| Compound | Symmetry | System | Method | Remark | Result |
|---|---|---|---|---|---|
| HfZrV₂S₈ | C2/m, No. 12 | nanosheet, 2L | LDA | - | total magnetic moment per atom 0.17 Bohr magnetons per atom |
| SrO | - | (101̄1) slab, thickness of about 15 Å, with substitution of the outermost O by S | PBEsol | - | electron affinity (EA) 5.25 eV |
| Sb2SSeTe | P1 | neutral S vacancy (site 1 of 3), 30-atom cell | rVV10 | doubtful: it relaxed to a cell whose proportions differ from the given one's by over 8% | density of states N(E) averaged over approximately EF ± 0.4 eV 0.218 states/eV per atom |
| TlGaSe2 | I4/mcm | (100) surface, 4.0 Å film | LDA | - | calculated minimum direct energy gap 0.809 eV |
| orthorhombic Bi₂SiO₅ | Cmc2₁, No. 36 | - | GW (G₀W₀@HSE06) | - | energy at which optical absorption first reaches 10 per micrometre 5.837 eV; reflectance at 589 nm 12.40 %; real part of the complex refractive index at 589 nm 2.087; imaginary refractive index (589 nm) 0.000; real part of the complex refractive index at 193 nm 3.344; imaginary refractive index (193 nm) 0.986 |
| BiSb3SeTe5 | - | Pb substituting for Sb (site 2 of 3) in a sheet, 1 in 6 | r2SCAN | doubtful | E_vac − EF 5.23 eV |
| SrScP (100) | P4/nmm, No. 129 | 4.2-Å-thick slab | r2SCAN | - | surface energy σ 0.78 J/m^2 |
| Ti₂GaC MAX phase | - | boron on the carbon site (B_C), substitution level 1/8 | vdW-DF-cx | doubtful: it includes the strain energy of another functional's geometry | substitution energy 1.53 eV |